Simulation summary

clean Si(111)(2×2), adatom–rest-atom model, surface Si atom (bonded to H and 3 Si; 1.1 Å below the adsorbate-free surface's top heavy atom) beside reacted H2S (split into SH (on Si) and H (on Si)), coverage 0.65 per nm² by PBEsol ΔSCF on r²SCAN+rVV10 geometries (remark: its lab check passed, but had no case like this; the real surface's full reconstruction is left out; other products may be lower) → Si 2p3/2 BE (vs. E_vac of the adsorbate-free surface, one-point calibration to experiment) 104.37 eV, ΔBE(Si 2p3/2) vs. the substrate peak 0.15 eV